DFT results

Crystal; Case; Functional; Remark; E_seg vs. substitutional solute in bulk Mo (E_seg < 0: segregation favored) [eV]
Pd at the Σ13 (431)[-111] symmetric tilt grain boundary in bcc Mo; substituting for Mo 3.5 Å from the boundary plane, one solute atom per 1.01 nm²; r2SCAN; this method missed its lab check; -0.17